Within r2SCAN meta-GGA, NiTiSc (#62) is found to have a V/N of 17 Å^3/atom. ScRb2IO6 (#166) was studied in r2SCAN meta-GGA, where its formation energy per atom equals -1.8 eV/atom. Within r2SCAN meta-GGA, BiCo2Y6 (#71) is found to have a magnetic moment of 0.0 Bohr magnetons per atom. Within r2SCAN meta-GGA, PdCrBaAs2 (#119) is found to have an occupation n_4s per As atom of 1.7, a centre of gravity of the occupied As 4s states with respect to the Fermi energy of -11.26 eV, an occupation n_4p per As atom of 4.1 and a centre of gravity of the occupied As 4p states with respect to the Fermi energy of -3.28 eV. ZnRhTiMg (#216) was studied in r2SCAN meta-GGA, where its density of states at the Fermi level equals 0.71 per eV per atom. CuMgSr (#189) was studied in r2SCAN meta-GGA, where its occupation n_3d per Cu atom equals 9.9 and its centre of gravity of the occupied Cu 3d states with respect to the Fermi energy equals -2.88 eV. YDy3Tl4S8 (#166) was studied in r2SCAN+rVV10, where its V/N equals 26 Å^3/atom. CrAl3S6 (#146) was studied in r2SCAN shifted to the HSE06 gap, where its energy at which direct absorption first reaches 1 per micrometre equals 3.05 eV, its theoretical onset–gap separation (E_onset − E_gap) equals 0.13 eV, its energy at which direct absorption first reaches 10 per micrometre equals 3.24 eV, its coefficient of direct absorption for 589 nm light equals 0.00 per μm and its ideal solar conversion efficiency of a 0.5 micron thick PV cell without phonon-assisted absorption equals 4.0 %. Within r2SCAN+rVV10, BiCa3P (#11) is found to have a nearest-neighbour Ca–P distance of 2.75 Å and a nearest-neighbour Ca–Bi distance of 3.15 Å. Zn2NiZr (#59) was studied in r2SCAN meta-GGA, where its V/N equals 15 Å^3/atom. Within r2SCAN meta-GGA, Ga3PtPd2Sc3 (#189) is found to have a density of states at the Fermi level of 0.77 per eV per atom. PbNaRbCl6 (#149) was studied in r2SCAN+rVV10, where its size of the Na NMR quadrupolar coupling CQ equals 0.588 MHz, its position of the highest-frequency peak in the sodium NQR spectrum equals 0.294 MHz, its Vzz(Pb) equals -0.92 ×10²¹ V/m², its (Vxx − Vyy)/Vzz at the Pb site equals 0.00, its Vzz(Cl) equals 19.0 ×10²¹ V/m² and its (Vxx − Vyy)/Vzz at the Cl site equals 0.12. TaLiO3 (#63) was studied in r2SCAN shifted to the HSE06 gap, where its energy at which direct absorption first reaches 1 per micrometre equals 4.63 eV, its theoretical onset–gap separation (E_onset − E_gap) equals 0.47 eV, its energy at which direct absorption first reaches 10 per micrometre equals 4.87 eV, its coefficient of direct absorption for 589 nm light equals 0.00 per μm and its ideal solar conversion efficiency of a 0.5 micron thick PV cell without phonon-assisted absorption equals 0.0 %. Eu2H3I (#164) was studied in r2SCAN meta-GGA, where its nearest-neighbour Eu–H distance equals 2.39 Å, its shortest H–H distance equals 2.61 Å and its nearest-neighbour Eu–I distance equals 3.40 Å. Within r2SCAN meta-GGA, Au12VMg3 (#123) is found to have a shortest Au–Au distance of 2.88 Å, a nearest-neighbour V–Au distance of 2.88 Å and a nearest-neighbour Mg–Au distance of 2.90 Å. W5V6Ge (#71) was studied in r2SCAN meta-GGA, where its formation energy per atom equals -0.1 eV/atom. MnZn2Ga (P4/mmm) was studied in r2SCAN meta-GGA (remark: metallic, and in good metals electrons carry most of the heat), where its K/μ equals 1.63, its longitudinal wave speed cL equals 4.66 km/s, its speed of sound (transverse waves) equals 2.70 km/s, its average sound velocity equals 3.00 km/s, its Debye temperature (ΘD) equals 371 K and its minimum phonon thermal conductivity equals 0.97 W/m-K. Ir3Rh3V2 (#38) was studied in r2SCAN meta-GGA, where its mean V Bader volume equals 8.7 Å3, its mean Rh Bader volume equals 14.4 Å3 and its mean Ir Bader volume equals 16.1 Å3. Within r2SCAN meta-GGA, Ga2Pd2Ba3 (#71) is found to have a partial DOS of Ba 5d states at EF per eV and Ba atom of 0.51, a partial DOS of Pd 4d states at EF per eV and Pd atom of 0.14, a partial DOS of Ga 4s states at EF per eV and Ga atom of 0.038 and a partial DOS of Ga 4p states at EF per eV and Ga atom of 0.54. C16H15F6N2P (#2) was studied in r2SCAN+rVV10, where its energy above hull (E_hull) equals 164 meV atom⁻¹, its cohesive energy equals 4.96 eV/atom and its theoretical density equals 1.65 g cm⁻³. RhCs2Br6 (#225) was studied in r2SCAN+rVV10, where its intraband plasma frequency equals 0.42 eV, its root mean square (RMS) electron velocity on the Fermi surface equals 0.80 ×10⁵ m/s, its ρ·λ equals 230 ×10⁻¹⁶ Ω m² and its spin polarization of the current equals -99 %. Mn13Ge2 (P-1) was studied in r2SCAN meta-GGA, where its V/N equals 15 Å^3/atom. RhCu3K2F12 (#2) was studied in r2SCAN+U, where its mean atoms-in-molecules (AIM) charge on K equals 0.92 e, its mean atoms-in-molecules (AIM) charge on Cu equals 1.44 e, its mean atoms-in-molecules (AIM) charge on Rh equals 2.01 e and its mean atoms-in-molecules (AIM) charge on F equals -0.68 e. Ga6ScLa (#123) was studied in r2SCAN meta-GGA, where its density of states at the Fermi level equals 0.47 per eV per atom. La2Mg4PdAu (Amm2) was studied in r2SCAN meta-GGA, where its real part of the relative permittivity at 633 nm equals -9.3 and its ε″(633 nm) equals 22. Within r2SCAN+rVV10, C17H17ClN2O3 (#2) is found to have an energy above hull (E_hull) of 246 meV atom⁻¹, a cohesive energy of 4.93 eV/atom and a theoretical density of 1.48 g cm⁻³. Within r2SCAN+U, MnSe2O5 (#15) is found to have a magnetic moment of 0.0 Bohr magnetons per atom. PtZnO3 (#148) was studied in r2SCAN meta-GGA, where its occupation n_3d per Zn atom equals 9.9, its occupied Zn 3d band centre relative to the VBM equals -5.14 eV, its occupation n_5d per Pt atom equals 7.6, its occupied Pt 5d band centre relative to the VBM equals -3.67 eV, its occupation n_2p per O atom equals 5.0 and its occupied O 2p band centre relative to the VBM equals -3.97 eV. Within r2SCAN meta-GGA, RhGe4P4 (#1) is found to have a theoretical band gap of 0.0 eV. Within r2SCAN+U, Cu9O2(SeO3)4Cl6 (P1) is found to have an occupation n_3d per Cu atom of 9.2, an occupied Cu 3d band centre relative to the VBM of -3.41 eV, an occupation n_4p per Se atom of 2.1, an occupied Se 4p band centre relative to the VBM of -5.26 eV, an occupation n_3p per Cl atom of 5.6 and an occupied Cl 3p band centre relative to the VBM of -1.65 eV. Within r2SCAN meta-GGA, Fe9Ta2Hf (#166) is found to have an unsigned on-site spin magnetic moment (Hf, w/ SOC) of 0.40 μ_B, an unsigned on-site spin magnetic moment (Ta, w/ SOC) of 0.57 μ_B and a net μ_spin (SOC) of 18.43 μB per formula unit. Pb2VO8Se2Cl (#4) was studied in r2SCAN meta-GGA, where its K/μ equals 1.69, its longitudinal wave speed cL equals 3.55 km/s, its speed of sound (transverse waves) equals 2.04 km/s, its average sound velocity equals 2.27 km/s, its Debye temperature (ΘD) equals 269 K and its minimum phonon thermal conductivity equals 0.67 W/m-K.